Calculated properties

LiTiCoGe [F-43m] was studied in DFT (r2SCAN), where its V/N equals 12 Å^3/atom. Within r2SCAN+rVV10, UWC<sub>2</sub> [Pnma] is found to have an elongation of the equilibrium crystal shape of 1, an equilibrium morphology flatness of 1.17, a relative area of the most exposed facet family in the Wulff construction of 30 %, a mean specific surface energy of the Wulff polyhedron of 2.86 J/m^2, a formation energy of a 5-nanometer particle of -0.103 eV atom⁻¹ and an equilibrium morphology sphericity of 0.95. zinc-blende AlP [F-43m] was studied in DD-r2SCANH, where its smallest vertical gap relative to the band gap E<sub>g</sub>, both from DD-r2SCANH equals 2.02 eV. Within G0W0@r2SCAN (with r2SCAN's spin-orbit coupling added), CaSn<sub>2</sub>I<sub>6</sub> [R-3m] is found to have a computed lowest direct G₀W₀ quasiparticle gap including SOC of 2.82 eV and a smallest vertical gap minus band gap by single-shot GW including spin-orbit effects of 0.00 eV. K<sub>2</sub>CuCl<sub>5</sub> [Pnma] was studied in hybrid DFT (HSE06), where its computed bandgap energy equals 1.2 eV. BiSc<sub>3</sub>Te<sub>2</sub> [C2/m] was studied in r2SCAN+rVV10, where its computed bandgap energy equals 0.0 eV. Within RPBE, the (21-30) surface of Pd<sub>7</sub>B<sub>3</sub> [P6<sub>3</sub>mc] is found to have a workfunction of 4.6 eV. Within RPBE, Pd<sub>5</sub>Au<sub>7</sub> [C2/m] (face: (3 1 0)) (remark: on (310)) is found to have an E<sub>pzc</sub> from RPBE of 0.42 V and a double-layer capacitance (RPBE) of 13.7 μF/cm². CuHg8Zn7O16 [P-1] was studied in r2SCANh (remark: the magnetic order is undecided), where its magnetic moment per atom equals 0.0 μB per atom. Co<sub>2</sub>Ni<sub>13</sub> [P-1] was studied in DFT (r2SCAN), where its maximum on-site magnetic moment equals 2.00 Bohr magnetons, its μ_0M_s equals 0.97 T, its absolute DOS spin polarization at E<sub>F</sub> equals 72 % and its E(lowest non-FM order) − E(FM) equals 51 meV per magnetic atom. Within RPBE, the (210) surface of orthorhombic BaGe<sub>2</sub> (remark: on (210), C next to Ge, O to Ba and Ge) is found to have a DFT-RPBE energy of side-by-side CO<sub>2</sub> dissociation products of 0.57 eV. Within r2SCAN+rVV10, CsTeSe<sub>3</sub> [P2<sub>1</sub>/c] is found to have a crystal density of 4.92 g/cm3, an E<sub>hull</sub> (compound itself excluded from the hull) of -19 meV/atom and an E<sub>coh</sub> of 2.85 eV atom⁻¹. Rb<sub>3</sub>BiSe<sub>3</sub> [P2<sub>1</sub>3] was studied in hybrid DFT (HSE06), where its computed bandgap energy equals 2.9 eV. Within r2SCAN+rVV10, MgS [F-43m] is found to have a position of the hole polaron level relative to the valence band edge of 0.80 eV and a self-trapping energy E<sub>ST</sub> of a hole of 0.195 eV. Within r2SCAN+rVV10, Sc<sub>2</sub>Pd [Fd-3m] is found to have a magnetic moment per atom of 0.0 μB per atom. Within DFT (r2SCAN), MnCuGa [Imma] is found to have a mean specific surface energy of the Wulff polyhedron of 1.34 J/m^2, a relative area of the most exposed facet family in the Wulff construction of 35 %, an equilibrium morphology flatness of 1.271, an elongation of the equilibrium crystal shape of 1.01, an equilibrium morphology sphericity of 0.95 and a formation energy of a 5-nanometer particle of -0.017 eV atom⁻¹. Within r2SCAN+U, CaNiVO(PO<sub>4</sub>)<sub>2</sub> [Pnma] is found to have a bulk modulus K of 94 GPa. Within r2SCANh, PbZn<sub>4</sub>Ti<sub>5</sub>O<sub>16</sub> [Cm] is found to have a V/N of 11 Å^3/atom. Within DFT (r2SCAN), Zn<sub>15</sub>RuO<sub>16</sub> [P1] is found to have a bulk modulus K of 143 GPa. Within DFT (r2SCAN), the (112) surface of Zr<sub>2</sub>Cu<sub>2</sub>In [P4<sub>2</sub>/mnm] is found to have a specific surface energy of 1.8 J/m^2. Within DFT (r2SCAN), half-Heusler ZrRuSb is found to have a computed bandgap energy of 0.0 eV. Within DFT (r2SCAN), the (100) surface of Fe<sub>4</sub>Ga<sub>13</sub> [C2/m] is found to have a workfunction of 4.3 eV. The (001) surface of CoZn<sub>3</sub> [I4/mmm] was studied in DFT (r2SCAN), where its workfunction equals 4.1 eV. Within r2SCAN+rVV10, Mg<sub>5</sub>Te<sub>4</sub>S [I-4] is found to have a crystal density of 3.57 g/cm3, an E<sub>hull</sub> (compound itself excluded from the hull) of 28 meV/atom and an E<sub>coh</sub> of 3.35 eV atom⁻¹. K2P [R-3m] was studied in DFT (r2SCAN), where its V/N equals 31 Å^3/atom. The (110) surface of Mg<sub>2</sub>HgZnSe<sub>4</sub> [I-42m] was studied in r2SCAN+rVV10, where its specific surface energy equals 0.5 J/m^2. Within r2SCAN+U, Na<sub>2</sub>Ni<sub>3</sub>O<sub>5</sub> [C2/m] is found to have a bulk modulus K of 132 GPa. NdFe5Ga7 [Imm2, No. 44] was studied in DFT (r2SCAN), where its bulk modulus K equals 109 GPa. TaSe<sub>4</sub> [C2/c] was studied in r2SCAN+rVV10, where its crystal density equals 6.86 g/cm3, its E<sub>hull</sub> (compound itself excluded from the hull) equals 42 meV/atom, its E<sub>coh</sub> equals 4.40 eV atom⁻¹ and its total density of states (TDOS) at E<sub>F</sub> equals 0.21 per eV per atom. Within DD-r2SCANH, CaS<sub>3</sub>O<sub>10</sub> [P2<sub>1</sub>/c] is found to have a smallest vertical gap relative to the band gap E<sub>g</sub>, both from DD-r2SCANH of 0.00 eV. Within r2SCAN+rVV10, a Se interstitial defect (Se<sub>i</sub>) in BiIn<sub>4</sub>Te<sub>3</sub> [I4/mmm] (remark: with the framework broken) is found to have a binding energy (BE) of one additional Se atom of -0.58 eV. Within DFT (r2SCAN), MgHgZn<sub>2</sub>Se<sub>4</sub> [I-42m] is found to have a crystal density of 5.54 g/cm3, an E<sub>hull</sub> (compound itself excluded from the hull) of 20 meV/atom and an E<sub>coh</sub> of 2.74 eV atom⁻¹.